DFT results

a single chromium atom on the (110) face of aluminum was studied in r2SCAN+rVV10 (remark: the adatom is metastable, as it's lower once it enters or rearranges the surface), where its adatom–Al bond length (shortest) at the most stable site equals 2.61 Å, its adatom height at the lowest-energy site, relative to the outermost atom of the clean surface equals 1.21 Å, its net atomic charge from Bader analysis at the most stable site equals -0.05 e and its abs(μ_spin) on the adatom (Hirshfeld, lowest site) equals 4.10 Bohr magnetons.